| compound | space group | system | theory | remark | result |
|---|---|---|---|---|---|
| ZnAu2F8 | P2_1/c | Zn antisite on the Au site | r²SCAN with HSE06 band edges | further charges may be stable | emission FWHM at 300 K for electron capture in charge state 0 0.48 eV |
| Al7BN8 | Cm | Sb on Al's site, site 4b at 0.34 0.24 0.17 | HSE | - | spectral width of the emission at T = 300 K (h⁺ capture, initial q = +1) 0.77 eV |